r2SCAN run on (2-1-13) RhFe3Si4 surface in R3 finished: surface formation energy = 2.01 J/m²
r2SCAN run on (01-12) In2Sc4O9 surface in P-3c1 finished: surface formation energy = 1.33 J/m²
r2SCAN run on (011) Zr6O2N surface in Pnnm finished: surface formation energy = 1.73 J/m²
r2SCAN run on (110) ZnMn8Ti2Hf surface in Cm finished: surface formation energy = 1.82 J/m²
r2SCAN run on (001) BeCo2Ti surface in P4/mmm finished: surface formation energy = 2.63 J/m²
r2SCAN+rVV10 run on (112) copper(I) azide surface in I41/amd (remark: perhaps lowered by a distortion) finished: surface formation energy = 0.30 J/m²
r2SCAN+rVV10 run on HgZnSn2Sb4 in I-4, (211) surface finished: surface formation energy = 0.57 J/m²
r2SCAN+rVV10 run on (01-12) BiSnCdSr2Na surface in P3m1 (remark: may be polar) finished: surface formation energy = 0.69 J/m²
r2SCAN run on Mn3Al in P63/mmc, (10-13) surface finished: surface formation energy = 1.80 J/m²
r2SCAN run on (100) calcium scandate surface in Fd-3m finished: surface formation energy = 1.02 J/m²
r2SCAN run on (2-1-13) Fe3MnSi4 surface in R3 finished: surface formation energy = 2.08 J/m²
r2SCAN run on (111) Be8BC2N surface in P4/mmm finished: surface formation energy = 1.43 J/m²